Simulation summary

compound	space group	case	method	remark	result
PbCdSSe	P3m1	-	PBE0	-	calculated minimum vertical band gap 2.612 eV
CaCo2PAs	#107	-	PW91	-	magnetic moment per atom 0.22 μ_B/atom
MgZn3O4	P3m1	-	DFT-LDA	doubtful: it includes the strain energy of another functional's geometry	formation energy per atom -2.01 eV per atom
InGa2AlO6	#8	+2% biaxial strain parallel to (010)	HSE06@PBE	-	calculated minimum vertical band gap 3.478 eV